LaYSbBi [R3m, No. 160] | BEEF-vdW | density of states within about 0.4 eV of the Fermi level: 0.186 states/eV per atom
Cu3SbTe3S [Cm, No. 8] | DFT-LDA | density of states within about 0.4 eV of the Fermi level: 0.458 states/eV per atom
Hf2ZrIrAu2Al3 [Amm2, No. 38] | DFT (PBEsol) | density of states within about 0.4 eV of the Fermi level: 0.555 states/eV per atom
PdPt3Si8 [C2/m, No. 12] | hybrid DFT (HSE06) (remark: doubtful: the k-mesh, or the interpolation on it, may be too coarse) | density of states within about 0.4 eV of the Fermi level: 0.251 states/eV per atom
δ-MoN [P63mc, No. 186], point defect La_Mo (site 1 of 2), 1/16 substitution | r²SCAN-L | density of states within about 0.4 eV of the Fermi level: 0.452 states/eV per atom
Lu4As2SbBi [P2/m, No. 10] | DFT (r2SCAN) | density of states within about 0.4 eV of the Fermi level: 0.136 states/eV per atom
Fe2Bi5O12 [P-1, No. 2], point defect S_O (site 3 of 4), 1/24 substitution | r²SCAN+rVV10 (remark: not the ground state) | density of states within about 0.4 eV of the Fermi level: 0.146 states/eV per atom | spin polarisation near the Fermi level: -13.74 % | net spin moment of the cell: 11.98 μB | largest spin moment on one atom: 3.145 μB
CaY2SnN [P4/mmm, No. 123] | r²SCAN+D3(BJ) | density of states within about 0.4 eV of the Fermi level: 0.385 states/eV per atom
L12 TiIr3, point defect In_Ir, 1/24 substitution | DFT (PBEsol) | density of states within about 0.4 eV of the Fermi level: 0.674 states/eV per atom
ZrPtAl [P-62c, No. 190], point defect Pd_Pt (next to 6 Al and 3 Zr), 1/12 substitution | HSE03 | density of states within about 0.4 eV of the Fermi level: 0.348 states/eV per atom
ScNbPd14 [P4/mmm], Cd substituting for Pd (site 2 of 5), 1 in 28 | DFT (PBEsol) | density of states within about 0.4 eV of the Fermi level: 0.943 states/eV per atom
Zr5MnSb2 [I4/mcm] | DFT-LDA | density of states within about 0.4 eV of the Fermi level: 1.011 states/eV per atom | spin polarisation near the Fermi level: 10.78 % | largest spin moment on one atom: 1.296 μB
La6Ge3I5 [P-1, No. 2], point defect Se_I (site 2 of 3), 1/10 substitution | hybrid DFT (HSE06) | density of states within about 0.4 eV of the Fermi level: 0.157 states/eV per atom
AgCu3Zn4 [P4/mmm, No. 123], point defect Ga_Cu (site 3 of 3), 1/12 substitution | DFT (PBEsol) | density of states within about 0.4 eV of the Fermi level: 0.253 states/eV per atom
Al8C3N4 [R-3m] | r²SCAN-L | density of states within about 0.4 eV of the Fermi level: 0.091 states/eV per atom
Pd5Zn [P-62m], neutral Zn vacancy, 36-atom cell | hybrid DFT (HSE06) | density of states within about 0.4 eV of the Fermi level: 1.012 states/eV per atom
Zr10Ga3Sb3 [P-62m, No. 189], neutral point defect V_Ga, periodic cell with 32 atoms | DFT (r2SCAN) | density of states within about 0.4 eV of the Fermi level: 0.677 states/eV per atom
PtTe5 [P2/m, No. 10] | hybrid DFT (HSE06) | density of states within about 0.4 eV of the Fermi level: 0.197 states/eV per atom
Nb3B4 [C2/m, No. 12], point defect F_B (9-fold site), 1/20 substitution | hybrid DFT (HSE06) | density of states within about 0.4 eV of the Fermi level: 0.239 states/eV per atom
MnFe4Pt3Ni2 [C2/m, No. 12] | BEEF-vdW | density of states within about 0.4 eV of the Fermi level: 0.824 states/eV per atom | spin polarisation near the Fermi level: -44.43 % | largest spin moment on one atom: 3.460 μB
Fe13Ir3 [P4/mmm, No. 123] | r²SCAN+rVV10 | density of states within about 0.4 eV of the Fermi level: 0.550 states/eV per atom | spin polarisation near the Fermi level: -34.16 % | largest spin moment on one atom: 2.992 μB
Ta4VMoC4 [P-1, No. 2], point defect Zr_Ta (site 2 of 2), 1/12 substitution | hybrid DFT (HSE06) (remark: doubtful: the cell isn't fully relaxed) | density of states within about 0.4 eV of the Fermi level: 0.404 states/eV per atom
Co5Ag3 [Cmmm, No. 65] | DFT-LDA | density of states within about 0.4 eV of the Fermi level: 1.221 states/eV per atom | spin polarisation near the Fermi level: -74.78 % | largest spin moment on one atom: 1.689 μB | magnetocrystalline anisotropy (positive for an easy axis): 0.025 meV/atom | magnetocrystalline anisotropy per volume (positive for an easy axis): 0.323 MJ/m³ | orbital moment of the most magnetic element: 0.111 μB
Ir16SiO31 [R3, No. 146] | DFT-LDA | density of states within about 0.4 eV of the Fermi level: 0.584 states/eV per atom
Hf4FeGa [P4/mcc] | MS1 | density of states within about 0.4 eV of the Fermi level: 1.031 states/eV per atom
MgLa2Ir3Ge4 [C222] | DFT (r2SCAN) | density of states within about 0.4 eV of the Fermi level: 0.541 states/eV per atom
Pt2Si [I4/mmm, No. 139], point defect In_Pt, 1/16 substitution | DFT (PBEsol) | density of states within about 0.4 eV of the Fermi level: 0.326 states/eV per atom
BaPt2Zn2 [I4/mmm, No. 139], neutral point defect H_i, periodic cell with 25 atoms | r²SCAN+SOC | density of states within about 0.4 eV of the Fermi level: 0.356 states/eV per atom
LuRe2 [P63/mmc] | HSEsol | density of states within about 0.4 eV of the Fermi level: 0.513 states/eV per atom
Sn4BiTe5 [R-3m, No. 166] | mBEEF | density of states within about 0.4 eV of the Fermi level: 0.450 states/eV per atom
PuGa3 [P63/mmc, No. 194] | DFT (r2SCAN) (remark: not the ground state) | density of states within about 0.4 eV of the Fermi level: 1.157 states/eV per atom | spin polarisation near the Fermi level: 67.73 % | largest spin moment on one atom: 5.118 μB
BaMnP [P4/nmm, No. 129], point defect S_P, 1/8 substitution | HISS (remark: doubtful: it relaxed to a cell whose proportions differ from the given one's by over 8%) | density of states within about 0.4 eV of the Fermi level: 0.278 states/eV per atom | spin polarisation near the Fermi level: -30.98 % | net spin moment of the cell: 33.05 μB | largest spin moment on one atom: 4.391 μB